{"compound": "AgAu2Pd5", "space_group": "Pbam, no. 55", "system": "Cd atom occupying an Ag lattice site, 1 of 4 replaced", "method": "r2SCAN+SOC", "remark": "doubtful: it includes the strain energy of another functional's geometry", "substitution energy E_sub [eV]": -1.02}
{"compound": "AgPt3", "space_group": "P-6m2, no. 187", "system": "Au atom occupying an Ag lattice site, 1 of 9 replaced", "method": "AM05", "remark": "doubtful: it includes the strain energy of another functional's geometry", "substitution energy E_sub [eV]": 0.06}
{"compound": "N2TeZr2", "space_group": "P-3m1, no. 164", "system": "Nb atom occupying a Zr lattice site, 1 of 12 replaced", "method": "PBEsol", "substitution energy E_sub [eV]": 1.86}
{"compound": "S3Sn2Te", "space_group": "P3m1, no. 156", "system": "Se atom occupying a S lattice site (site 3 of 6), 1 of 18 replaced", "method": "rVV10", "substitution energy E_sub [eV]": 0.27}
{"compound": "AgIn5Te8", "space_group": "P-42m, no. 111", "system": "Cl atom occupying a Te lattice site (next to 3 In), 1 of 16 replaced", "method": "PBEsol", "substitution energy E_sub [eV]": -0.22}
{"compound": "cuprite (copper(I) oxide)", "system": "Sn atom occupying a Cu lattice site, 1 of 16 replaced", "method": "r2SCAN", "substitution energy E_sub [eV]": 0.83}
{"compound": "CuMoPt2", "space_group": "P4/mmm, no. 123", "system": "Nb atom occupying a Mo lattice site, 1 of 8 replaced", "method": "r2SCAN", "substitution energy E_sub [eV]": -0.95}
{"compound": "SnGe5", "space_group": "P1", "system": "Sb substituting for Sn (site 2 of 2), 1 in 6", "method": "PBEsol", "substitution energy E_sub [eV]": 0.52}
{"compound": "As3CuSn2", "space_group": "Cc, no. 9", "system": "S atom occupying an As lattice site (site 2 of 3), 1 of 18 replaced", "method": "LDA", "remark": "doubtful: it includes the strain energy of another functional's geometry", "substitution energy E_sub [eV]": -0.01}
{"compound": "RbNaS", "space_group": "P4/nmm", "system": "Cd substituting for Na, 1 in 8", "method": "OFR2", "substitution energy E_sub [eV]": 1.99}
{"compound": "TlBr", "space_group": "P63/mmc", "system": "Pb substituting for Tl, 1 in 18", "method": "PBEsol", "remark": "doubtful", "substitution energy E_sub [eV]": 0.95}
{"compound": "L12 Ir3Nb", "system": "W atom occupying a Nb lattice site, 1 of 8 replaced", "method": "OFR2", "substitution energy E_sub [eV]": 1.29}
{"compound": "CN2O2Y2", "space_group": "P63/mmc, no. 194", "system": "Si atom occupying a C lattice site, 1 of 6 replaced", "method": "r2SCAN+rVV10", "substitution energy E_sub [eV]": 1.84}
{"compound": "Cu4RhSc", "space_group": "F-43m, no. 216", "system": "Hf atom occupying a Sc lattice site, 1 of 4 replaced", "method": "r2SCAN", "substitution energy E_sub [eV]": 0.01}
{"compound": "Ga3La2Pt4Y", "space_group": "C222, no. 21", "system": "Pb atom occupying a Ga lattice site (8-fold site), 1 of 9 replaced", "method": "BEEF-vdW", "remark": "doubtful: it includes the strain energy of another functional's geometry", "substitution energy E_sub [eV]": 0.44}
{"compound": "Cu2FeInSe4", "space_group": "I-42m, no. 121", "system": "Ag atom occupying a Cu lattice site, 1 of 8 replaced", "method": "SevenNet-l3i5 (machine-learned potential)", "substitution energy E_sub [eV]": 0.30}
{"compound": "Pb5CdSe3Te3", "space_group": "P3m1", "system": "Sb substituting for Te (site 3 of 3), 1 in 12", "method": "HSE06", "remark": "doubtful: it includes the strain energy of another functional's geometry", "substitution energy E_sub [eV]": 1.64}
{"compound": "Cu3InSn4Sr2", "space_group": "C222, no. 21", "system": "La atom occupying a Sr lattice site, 1 of 6 replaced", "method": "MACE-MPA-0 (machine-learned potential)", "substitution energy E_sub [eV]": -0.43}
{"compound": "Nb5Ru", "space_group": "C2/m, no. 12", "system": "Sc atom occupying a Nb lattice site (site 1 of 3), 1 of 20 replaced", "method": "r2SCAN", "substitution energy E_sub [eV]": 0.11}
{"compound": "Ca2Bi2Se5", "space_group": "P-3m1", "system": "Mg substituting for Bi, 1 in 8", "method": "OFR2", "remark": "doubtful: it includes the strain energy of another functional's geometry", "substitution energy E_sub [eV]": -0.73}
{"compound": "CaScZn4", "space_group": "F-43m", "system": "Ag substituting for Zn, 1 in 16", "method": "r2SCAN", "substitution energy E_sub [eV]": 0.21}
{"compound": "AsBi3S6", "space_group": "Cmc21, no. 36", "system": "Te atom occupying a S lattice site (next to 1 As and 3 Bi), 1 of 24 replaced", "method": "PBEsol", "substitution energy E_sub [eV]": 0.54}
{"compound": "Sc3InO", "space_group": "R-3m", "system": "P substituting for O, 1 in 7", "method": "HSE06", "remark": "doubtful: it includes the strain energy of another functional's geometry", "substitution energy E_sub [eV]": 3.44}
{"compound": "LaTiO3", "space_group": "R-3c", "system": "Cl substituting for O, 1 in 18", "method": "SevenNet-l3i5 (machine-learned potential)", "substitution energy E_sub [eV]": 3.91}
{"compound": "CaGaSiSr", "space_group": "Amm2, no. 38", "system": "La atom occupying a Ca lattice site, 1 of 7 replaced", "method": "PET-OMAD-S (machine-learned potential)", "substitution energy E_sub [eV]": -0.34}
{"compound": "Cu3La2PdSn4", "space_group": "C222, no. 21", "system": "Ge atom occupying a Sn lattice site (site 2 of 3), 1 of 12 replaced", "method": "SevenNet-0 (machine-learned potential)", "substitution energy E_sub [eV]": 0.08}
{"compound": "CN3NbW3", "space_group": "P-6m2, no. 187", "system": "Mo atom occupying a W lattice site, 1 of 9 replaced", "method": "HSE06", "substitution energy E_sub [eV]": -0.37}
{"compound": "ditungsten boride", "space_group": "I4/mcm, no. 140", "system": "P atom occupying a B lattice site, 1 of 8 replaced", "method": "vdW-DF3-opt2", "remark": "doubtful: it includes the strain energy of another functional's geometry", "substitution energy E_sub [eV]": 0.85}
{"compound": "Mo2Se6Ti", "space_group": "P3m1, no. 156", "system": "Sb atom occupying a Se lattice site (site 6 of 6), 1 of 24 replaced", "method": "optB88-vdW", "remark": "doubtful: it includes the strain energy of another functional's geometry", "substitution energy E_sub [eV]": 1.93}
{"compound": "InNZr2", "space_group": "P63/mmc, no. 194", "system": "B atom occupying a N lattice site, 1 of 8 replaced", "method": "LDA", "remark": "doubtful: it includes the strain energy of another functional's geometry", "substitution energy E_sub [eV]": 2.91}
{"compound": "P3Ru", "space_group": "P-1, no. 2", "system": "Sn atom occupying a P lattice site (site 4 of 6), 1 of 36 replaced", "method": "PET-OMAD-S (machine-learned potential)", "substitution energy E_sub [eV]": 2.10}
{"compound": "Sn3Te", "space_group": "P4/mmm, no. 123", "system": "Sb atom occupying a Sn lattice site (next to 4 Sn and 2 Te), 1 of 24 replaced", "method": "PBEsol", "substitution energy E_sub [eV]": 0.14}